Within PBEsol+D3(BJ), InRh₂Pu₂ (P4/mbm) (+3% shear strain between [110] and [001]) is found to have a density of states within about 0.2 eV of the Fermi level of 2.704 states/eV per atom, a spin polarisation near the Fermi level of 82.60 % and a largest spin moment on one atom of 4.570 μB. Sr5N2Se2 (C2/m) (-3% biaxial strain in the (001) plane) was studied in MACE-MPA-0 (machine-learned potential), where its volume equals 26.2 Å³/atom. Within PBEsol, TaBiPb₂O₆ (C2/m) (-3% biaxial strain in the (100) plane) is found to have a lattice constant a of 10.09 Å, a lattice constant b of 5.696 Å, a lattice constant c of 5.907 Å, a density of 10.42 g/cm³, a mean distance to the nearest neighbour of 2.114 Å and a shortest distance from Pb to its first shell of neighbours of 2.490 Å. LuCaLiF₆ (P3) was studied in r2SCAN, where its mean electron effective mass equals 0.58 m_e. Within r2SCAN+D3(BJ)+SOC, C₁₂H₄F₄Cl₂Se₂ (P-1) (remark: doubtful) is found to have a mean electron effective mass of 3.96 m_e. BI₃ (P6₃/m) (at 8 GPa) was studied in HSE06+D3, where its lattice constant a equals 6.331 Å, its lattice constant c equals 6.229 Å, its density equals 6.013 g/cm³ and its mean distance to the nearest neighbour equals 2.080 Å. AlCoSc₂ (P4/mmm) was studied in MACE-MPA-0 (machine-learned potential), where its lowest optical phonon at the zone centre (negative if imaginary) equals 142.5 cm⁻¹. In experiments on unstrained Sn2Co3S2 (shandite, R-3m), the saturation moment per atom is 0.124 μB (single crystal). Within PBEsol, Sn₂Co₃S₂ (R-3m) (-1% biaxial strain in the (10-10) plane) (remark: doubtful: the smearing may have much effect on the result) is found to have a net magnetic moment of 0.13 μB/atom. C₃H₃BrN₂S₃ (P2₁/m) (-1.5% biaxial strain in the (001) plane, other dimensions held) was studied in rVV10, where its mean electron effective mass equals 3.45 m_e. Within PBE0, HfTi3O8 (Cm) (+1% biaxial strain in the (100) plane) is found to have a calculated smallest direct gap of 4.747 eV. TiZr₄ScGe₄ (P4/m) was studied in PBEsol, where its volume equals 18.5 Å³/atom. MgTl2HfTe4 (P42/mcm) was studied in PBEsol, where its volume equals 30.1 Å³/atom. Mg₂SSe (P3m1) was studied in WC, where its calculated band gap equals 2.73 eV. Within SevenNet-0 (machine-learned potential), NiCuO₂ (R-3m) is found to have a volume of 10.9 Å³/atom. TaMo2Ni (R-3m) was studied in HSEsol, where its calculated band gap equals 0.00 eV. Ga₃AgIr₄ (P4/mmm) was studied in r2SCAN, where its volume equals 14.3 Å³/atom.